DFT results

Crystal  Case  Theory  Remark  Oxygen-17 quadrupolar coupling C_Q [MHz]
a-InGaZnO4 (low density, 4.75 g/cc)  O atom (bonded to 1 In, 1 Ga and 1 Zn; 3.47 Å from the defect) at an O vacancy (charge 0; the missing O was bonded to 1 In, 1 Ga and 1 Zn; nearest metals Ga at 1.5 Å, In at 1.9 Å, Zn at 2.2 Å, Ga at 3.3 Å and Ga at 3.4 Å)  HSE06 on r2SCAN geometries  such values missed their lab check; a learned potential made the glass  4.08